Calculated properties

We ran DFT-r2SCAN on F2Sr in Fm-3m, cubic (fluorite-type structure, in shear on (001) along [110], other stresses relaxed) and found that its distance between the F-F neighbours that the load stretches most (at 17.5% shear strain) is 3.042 Å and its distance between the F-F neighbours that the load stretches most (at 21% shear strain) is 3.115 Å.